CoAl11 in P-3m1, No. 164, neutral antisite Al on the Co sublattice (AlCo), 48-atom supercell
functional: PBEsol+DMFT
largest lasting moment of a d shell in the paramagnet: 0.277 μB
largest instantaneous moment of a d shell: 1.382 μB

V2W3N5 in Cm, No. 8
functional: PBEsol+DMFT
largest lasting moment of a d shell in the paramagnet: 0.220 μB
largest instantaneous moment of a d shell: 1.722 μB

TaZn3 in P63/mmc, No. 194, Nb-on-Ta substitution (NbTa) (site 2 of 2), 1 out of 12
functional: PBEsol+DMFT
largest lasting moment of a d shell in the paramagnet: 0.104 μB
largest instantaneous moment of a d shell: 1.766 μB

Co3Ga in Fm-3m, No. 225
functional: PBEsol+DMFT
largest lasting moment of a d shell in the paramagnet: 1.693 μB
largest instantaneous moment of a d shell: 1.912 μB